HSE06 ΔSCF on r2SCAN+rVV10 geometries gives an S atom (bonded to H and C, and to Ti of the surface; donating an H bond to O) of intact adsorbed BuSH on clean anatase TiO$_{2}$(101) (coverage 0.86 per nm²) (remark: not checked against measurements) a core-level S 2p3/2 binding-energy shift (relative to S bonded to H and C in gaseous BuSH) of -0.10 eV.
r2SCAN ΔSCF on r2SCAN+rVV10 geometries gives an S atom (in C2H5S; bonded to C, and to 3 Y of the surface) of reacted EtSH (split into C2H5S (on Y) and H (on O)) on pristine bixbyite-type Y$_{2}$O$_{3}$(111) (coverage 0.52 per nm²) (remark: not checked against measurements; other products may be lower) a core-level S 2p3/2 binding-energy shift (relative to S bonded to H and C in gaseous EtSH) of -2.87 eV, an initial-state part of the S 2p3/2 shift (relative to S bonded to H and C in gaseous EtSH) of -0.90 eV and a final-state (screening) part of the S 2p3/2 shift (relative to S bonded to H and C in gaseous EtSH) of -1.97 eV.
HSE06 ΔSCF on r2SCAN+rVV10 geometries predicts that an S atom (bonded to H and C, and to Si of the surface) of intact adsorbed EtSH on bare Si(111), with adatoms and rest atoms (2×2) (coverage 0.65 per nm²) (remark: not checked against measurements; the real surface's full reconstruction is left out; at best metastable, as a reacted form is lower; less sure, as electrons probably drifted into a level that the hole pulls down) has a core-level S 2p3/2 binding-energy shift (relative to S bonded to H and C in gaseous EtSH) of 0.27 eV.